{"formula": "(100) silicon with a 2×1 dimer reconstruction and every dimer atom singly Cl-terminated", "case": "etch step (*Si)2(*SiCl)SiCl + Cl(g) → Si-Cl-Si, with the radical bridging the two atoms whose bond has parted (Cl• breaking the Si-Si dimer bond; doped with As; As in place of a subsurface Si, two bonds from the site), in-plane cell area of 1.18 nm²", "xc": "rev-vdW-DF2//r²SCAN+rVV10", "remark": "not checked against measurements; a state is metallic, and so sensitive to the k-mesh; for very heavy doping, and the dopant's effect is uncertain by about 0.1 eV; without the halogen atom's spin-orbit coupling", "reaction energy (from the separated reactants to the product) [eV]": -1.45}
{"formula": "adsorbed MoI4 reacting with adsorbed Si to give adsorbed MoI3 plus adsorbed SiI on the Si-terminated (112) surface of tetragonal MoSi2 precovered with 16.9 Si per nm²", "case": "A = 1.24 nm²", "xc": "optB88-vdW//rev-vdW-DF2", "remark": "the same calculation in rev-vdW-DF2 missed its lab check on clean surfaces' barriers; the layer has a lower arrangement that the search missed; the barrier may be too high, as the path starts above the reactants' lowest state; the surface itself rearranges; the layer rearranges into a lower form than its reference; the clean surface's value is doubtful", "energy of the transition state less that on the clean surface, both relative to the gas [eV]": 0.21}
{"formula": "a-In–Ga–Zn–O with cation ratio In:Ga:Zn = 10:1:1", "case": "Zn atom (bonded to 4 O; to 5 O without the defect; 2.51 Å from the defect) at interstitial H (charge -1; as H on metal; nearest metals In at 1.9 Å, In at 2.0 Å, Zn at 2.5 Å, In at 3.0 Å and In at 3.6 Å)", "xc": "r2SCAN meta-GGA", "remark": "such values missed their lab check; a learned potential made the glass; usually not the lowest form at this charge", "quadrupole coupling C_Q of ⁶⁷Zn [MHz]": -22.8, "field-gradient asymmetry η": 0.80}
{"formula": "RuO4 on fluorinated bixbyite In2O3(111) (3.4 bridging F/nm²)", "case": "not dissociated, surface concentration 0.56E14 cm-2", "xc": "rev-vdW-DF2//r²SCAN+rVV10", "remark": "not checked against measurements", "adsorption energy (negative if bound) [eV]": -0.65}
{"formula": "m-zirconium oxide", "case": "Co replacing Zr, charge +2, spin 5/2, about C1 symmetry, nucleus: O with 1 Co at 2.18 Å and 2 Zr at 2.25 to 2.30 Å, 2.18 Å from the atom with the most spin", "xc": "HSE06 hybrid DFT", "remark": "a lower, rearranged state exists; the ground state is unsure", "net p spin on the atom (in its PAW sphere) [electrons]": 0.785}
{"formula": "clean (110) facet of GaAs", "case": "etch step (*As)2(*AsBr)GaBr → the surface without it + GaBr(g) (GaBr leaving; once the site has reacted with 1 Br2), in-plane cell area of 1.35 nm²", "xc": "r²SCAN+rVV10", "remark": "a structure isn't fully relaxed; it's only for a move to another site; the saddle may be that of another motion", "change in the cell's outward dipole (at the transition state, from the surface before the step) [e Å]": 0.09}
{"formula": "a single Ru adatom on Ni(111) under 1.5% of biaxial compression", "xc": "RPBE", "remark": "the same calculation in r2SCAN+rVV10 missed its lab check on metal adatoms", "adsorption energy from the free atom (negative if bound) [eV]": -3.938}
{"formula": "CN adsorbed on Ni-terminated δ-Ni2Si(100) (axes b < a < c) precovered with 8.6 SiCl per nm²", "case": "1.05 nm² cell", "xc": "rev-vdW-DF2", "remark": "the layer has a lower arrangement that the search missed", "shortest bond from adsorbate C to surface Ni [Å]": 1.82, "shortest bond from adsorbate N to surface Ni [Å]": 2.01, "C-N bond length within the adsorbate [Å]": 1.19}
{"formula": "MoC", "sg": "P-6m2", "case": "Ti migration by the interstitial mechanism", "xc": "HSE06 on r²SCAN geometries", "remark": "not checked against measurements; a hybrid on so coarse a k-mesh is unreliable in a metal", "migration barrier (within the (001) plane) [eV]": 2.56}
{"formula": "amorphous In-Ga-O with In:Ga = 2:1", "case": "O atom (bonded to 1 In and 2 Ga; 3.83 Å from the defect) at interstitial H (charge -1; as a hydroxyl; nearest metals Ga at 2.4 Å, In at 2.5 Å, In at 2.6 Å, In at 2.6 Å and In at 2.9 Å)", "xc": "r2SCAN meta-GGA", "remark": "such values missed their lab check; a learned potential made the glass; it may ionize in a larger cell; metals trap two of the electrons, and in HSE06 such forms are almost never as stable as charge +1", "quadrupole coupling C_Q of ¹⁷O [MHz]": 4.91, "field-gradient asymmetry η": 0.38}
{"formula": "reactant complex of the gas-phase silylation Ru(Me-amd)2(CO)2 + SiH2Cl2 → Ru(Me-amd)(SiHCl2)(CO)2 + HMe-amd", "case": "singlet; HMe-amd: N,N'-dimethylacetamidine, Me-amd: N,N'-dimethylacetamidinate", "xc": "ωB97X-D3(BJ)", "Ru-N distance (bond that the reaction breaks) [Å]": 2.09, "Ru-N Mayer bond order (bond that the reaction breaks)": 0.83, "H-Si distance (bond that the reaction breaks) [Å]": 1.47, "H-Si Mayer bond order (bond that the reaction breaks)": 0.91, "Ru-Si distance (bond that the reaction forms) [Å]": 3.67, "Ru-Si Mayer bond order (bond that the reaction forms)": 0.00}
{"formula": "nonpolar orthorhombic Pbcn polymorph of HfO2 at cation fractions of 6.25% Mg and 12.5% Ta", "case": "zero external stress, random alloy modelled by one Hf26Ta4Mg2O64 SQS", "xc": "r²SCAN+rVV10", "effective coordination number of O": 2.9, "mean bond length of O [Å]": 2.063}
{"formula": "sapphire (aluminium oxide)", "case": "defect pair of an O vacancy defect and Ga replacing Al, M_tot = 0 μ_B at q = 0, M_tot = 1 μ_B at q = -1", "xc": "r2SCAN meta-GGA", "remark": "this method missed its lab check", "transition level above valence band (0/-1) [eV]": 6.33, "transition level below conduction band (0/-1) [eV]": 0.82}
{"formula": "parallel bilayer of CdI2-type ZnCl2 with its upper layer shifted 1/6 of the cell's long diagonal from AbC CaB stacking", "case": "stacking written bottom to top (capitals = anions), AbC AbC at 1/3", "xc": "r²SCAN+rVV10", "remark": "not checked against measurements", "energy relative to AbC AbC stacking [meV per unit cell]": 29.47, "interlayer spacing between the facing atomic planes [Å]": 3.425}
{"formula": "a-HfO2 with OH coverage of 6.7 nm⁻²", "case": "Cl atom (in Cl4Ta; bonded to Ta; accepting an H bond from O) of the adsorbed product of the step O-H* + TaCl5 → O-TaCl4* + HCl, surface coverage 0.84 nm⁻²", "xc": "r²SCAN on r²SCAN+rVV10 geometries", "remark": "one small patch, and a learned potential made the glass; the product may have lower forms", "Bader charge of Cl (ground state) [e]": -0.68, "Bader charge of Cl (with the core hole, counting its charge) [e]": 0.04, "adsorbate's gain of Bader electrons with the core hole (which overstates the charge transfer)": 0.21}
{"formula": "N replacing O near the interface of an amorphous SiO2 layer on amorphous InGaZnO4", "case": "distance to interface 1 = 6.5 Å, in a-InGaZnO4, nearest neighbors 1 × Ga, 1 × In, 1 × Zn", "xc": "HSE06 hybrid DFT", "remark": "one site in one model; one charge is only metastable; the glass itself may hold the carrier; includes a wider rearrangement of the stack; not converged with the cell's size; an unsure charge correction; this method missed its lab check; includes rebonding", "vertical level above valence band of amorphous InGaZnO4 (charge +3 to +4) [eV]": 0.84, "relaxation energy after the vertical transition (charge +3 to +4) [eV]": 2.04, "mass-weighted displacement ΔQ between the charge states (+4/+3) [amu^½ Å]": 14.4}
{"formula": "4H-silicon carbide", "sg": "P63mc", "case": "Y replacing Si, quasi-cubic Si site, spin moment 1 μB in charge state 0 and 0 μB in charge state -1", "xc": "r2SCAN meta-GGA", "mass-weighted displacement ΔQ between the charge states (0/-1) [amu^½ Å]": 1.51, "largest displacement of an atom between the charge states (0/-1) [Å]": 0.14}
{"formula": "interstitial H near the interface of orthorhombic HfO2(100) on amorphous SiO2", "case": "6.4 Å into the amorphous SiO2 from interface 1, bonded to 1 O at charge +1, bonded to 1 Si at charge -1, Fermi level at the VBM of orthorhombic HfO2, against H2 molecules", "xc": "HSE06 hybrid DFT", "remark": "one site in one model; the H stays a proton, with its electrons on the stack's own atoms; not checked against measurements", "formation energy (charge 0) [eV]": 2.28}
{"formula": "ZnInGaO4 (indium gallium zinc oxide)", "sg": "R3m", "case": "Ca replacing In", "xc": "HSE06 hybrid DFT", "remark": "the host's gap may be too narrow; not checked against measurements", "transition level above valence band (+1/-1) [eV]": 0.50, "transition level below conduction band (+1/-1) [eV]": 2.56}
{"formula": "Ruddlesden-Popper Sr5Ti4O13 with 2 K for Sr and 2 Ta for Ti in 2 formula units", "case": "lowest arrangement found, stress-free, space group C2, the ideal Ruddlesden-Popper cell's axes a ≤ b", "xc": "PBEsol on r²SCAN+rVV10 geometries", "remark": "not checked against measurements", "mean Born effective charge of O along a [e]": -3.05, "mean Born effective charge of O along b [e]": -3.05, "mean Born effective charge of O along c [e]": -2.70}
{"formula": "pre-reactive complex for the protonolysis reaction W(NH2)3F3 + NH3 → W(NH2)4F2 + HF in the gas phase", "case": "singlet state", "xc": "PW6B95-D3(BJ)//ωB97X-D3(BJ)", "remark": "not checked against measurements", "enthalpy at 298 K relative to the separated reactants [kJ/mol]": -26.1}
{"formula": "amorphous Ga-Zn oxide (Ga:Zn = 1:1)", "case": "Ga atom (bonded to 5 O at 1.84 to 2.07 Å), defect-free, quenched sample 3", "xc": "r2SCAN meta-GGA", "remark": "such values missed their lab check; a learned potential made the glass", "quadrupole coupling C_Q of ⁷¹Ga [MHz]": 16.6, "field-gradient asymmetry η": 0.43}
{"formula": "atomic N adlayer on the Si-terminated TaSi2(10-12) surface", "case": "4.9 at./nm² of N", "xc": "r²SCAN+rVV10 on rescaled rev-vdW-DF2 geometries", "remark": "the same calculation in rev-vdW-DF2 missed its lab check on pure metals", "mean adsorption energy per N atom (N taken from gaseous NH3 minus 3/2 H2, negative if exothermic) [eV]": -0.19}
{"formula": "a free-standing (0001) film of 6 cation layers cut from hexagonal (P-3m1) La2O3", "case": "indexed on a 3.9 × 3.9 × 6.1 Å cell, 2×2 cell, bare, doped with 2 N for O and 1 O vacancy per 53 Å² cell, dopants in the outermost cation layer", "xc": "one-shot HSE06 on r²SCAN+rVV10 orbitals and geometries", "remark": "not checked against measurements; the k-mesh can miss a band edge", "ionisation energy (face near the dopants) [eV]": 4.63, "ionisation energy (far face) [eV]": 4.90, "electron affinity (face near the dopants) [eV]": 1.89, "electron affinity (far face) [eV]": 2.16, "computed band gap (counting any surface states) [eV]": 2.74}